{"compound": "Ag2HgSnS4", "space_group": "I-42m", "method": "HSE06", "net magnetic moment μ [μ_B/atom]": 0.00}
{"compound": "Mg2Ag5Al", "space_group": "P4/mmm", "method": "r2SCAN", "net magnetic moment μ [μ_B/atom]": 0.00}
{"compound": "MnPt7Ge2", "space_group": "I4/mmm", "method": "r2SCAN", "net magnetic moment μ [μ_B/atom]": 0.00}
{"compound": "Ag2GeTe2S", "space_group": "Cmc21", "method": "r2SCAN", "net magnetic moment μ [μ_B/atom]": 0.00}
{"compound": "BaPdGe2", "space_group": "Pmmn", "method": "r2SCAN", "net magnetic moment μ [μ_B/atom]": 0.00}
{"compound": "Co2Si-type Sr2Ge", "method": "r2SCANh", "net magnetic moment μ [μ_B/atom]": 0.00}
{"compound": "Ag3InGa2Se6", "space_group": "I-4", "method": "HSE06+D3", "net magnetic moment μ [μ_B/atom]": 0.00}
{"compound": "Li6Ni9(PO4)8", "space_group": "P-1", "method": "r2SCAN+U", "remark": "the magnetic order is undecided", "net magnetic moment μ [μ_B/atom]": 0.04}